Simulation summary

optB88-vdW gives a (11-20)-oriented rhombohedral ordered AlAs0.5Sb0.5 surface (#160) (8.4 Å film) an ionization potential (IP) of 5.31 eV.
GGA-PBE predicts that a (11-20)-oriented trigonal TiNbN2 surface (#156) (6.4 Å film) has a work function Φ of 3.43 eV.